{"compound": "GaTi3N2", "space_group": "P63/mmc", "method": "r2SCAN+DMFT at 600 K with no U on the anions", "weight of the conductivity under 0.5 eV by DMFT, as a share of the bands' [%]": 102, "daylight transmittance of a metal's 10 nm film by DMFT [%]": 27, "solar absorptance of a flat surface by DMFT [%]": 39.1, "absorption coefficient at 5000 nm by DMFT [per μm]": 24.0, "reflectance at 5000 nm by DMFT [%]": 82, "paramagnet's gap in DMFT's optics [eV]": 0.0}